Task: estimate the DFT (PBEsol) result for Si substituting for Al in BaMg5Al2 (Immm) (1 in 16).
Answer: density of states within about 0.4 eV of the Fermi level 0.429 states/eV per atom